Computed values

r2SCAN with half a core hole predicts that an O atom (neighbours Zn at 1.89 Å (which has 4 O), Ga at 1.92 Å (4 O), Ga at 2.09 Å (6 O), In at 2.18 Å (6 O)) in InGaZnO4 (amorphous) (defect-free, quenched sample 6, 1 eV broadening, energy scale calibrated to ZnO's measured peak) (remark: not checked against measurements; a learned potential made the glass) has a maximum cross-section σ_max of the 1st of 4 O K-edge absorption peaks of 1.52 Mb, an oxygen K-edge photoabsorption cross section at peak 2 of 4 of 1.01 Mb, an absolute height of the 3rd of 4 oxygen K-edge absorption peaks of 0.78 Mb and a σ_abs at the 4th of 4 O K-edge maxima of 0.46 Mb.